Q: What does r²SCAN+rVV10 give for Ba1 Ge1 S4 Si1 in P2_1/m?
A: The second-order elastic constant C11 is 52.2 GPa, the second-order elastic constant C12 is 8.2 GPa, the second-order elastic constant C13 is 21.8 GPa, the second-order elastic constant C22 is 101 GPa, the second-order elastic constant C23 is 14.1 GPa and the second-order elastic constant C33 is 50.3 GPa.

Q: What does r2SCAN meta-GGA give for Sr2ZrNbO6 (strontium zirconium niobium oxide) in P4/mmm?
A: The second-order elastic constant C11 is 357 GPa, the second-order elastic constant C12 is 86.7 GPa, the second-order elastic constant C13 is 88.2 GPa, the second-order elastic constant C33 is 339 GPa, the second-order elastic constant C44 is 70.3 GPa and the second-order elastic constant C66 is 70.6 GPa.

Q: What does r2SCAN meta-GGA give for LaYZn2Ga2 in P3m1?
A: The second-order elastic constant C11 is 153 GPa, the second-order elastic constant C12 is 40.7 GPa, the second-order elastic constant C13 is 45.9 GPa, the second-order elastic constant C33 is 99.9 GPa, the second-order elastic constant C44 is 65.6 GPa and the second-order elastic constant C14 is 2.2 GPa.

Task: estimate the r2SCAN meta-GGA result for TaCuAl intermetallic in Amm2.
Answer: second-order elastic constant C11 335 GPa, second-order elastic constant C12 106 GPa, second-order elastic constant C13 114 GPa, second-order elastic constant C22 332 GPa, second-order elastic constant C23 100 GPa and second-order elastic constant C33 347 GPa

Task: estimate the r2SCAN meta-GGA result for LaZn3Si2 (lanthanum zinc silicide) in C2/m.
Answer: second-order elastic constant C44 22.7 GPa, second-order elastic constant C55 33.1 GPa, second-order elastic constant C66 26.8 GPa, second-order elastic constant C15 -5.0 GPa, second-order elastic constant C25 -12.0 GPa and second-order elastic constant C35 -8.1 GPa

Task: estimate the r2SCAN meta-GGA result for YBiO4 (yttrium bismuth oxide) in C2/c.
Answer: second-order elastic constant C44 50.0 GPa, second-order elastic constant C55 85.7 GPa, second-order elastic constant C66 48.1 GPa, second-order elastic constant C15 9.1 GPa, second-order elastic constant C25 -4.2 GPa and second-order elastic constant C35 -29.3 GPa

Q: What does r2SCAN meta-GGA give for B2 Se4 Sr1 in P2_1/c?
A: The second-order elastic constant C44 is 21.5 GPa, the second-order elastic constant C55 is 21.3 GPa, the second-order elastic constant C66 is 22.3 GPa, the second-order elastic constant C15 is -2.9 GPa, the second-order elastic constant C25 is -1.6 GPa and the second-order elastic constant C35 is -16.0 GPa.

Task: estimate the r2SCAN meta-GGA result for GdPd2Ge (gadolinium palladium germanide) in Pnma.
Answer: second-order elastic constant C44 31.3 GPa, second-order elastic constant C55 53.9 GPa and second-order elastic constant C66 46.7 GPa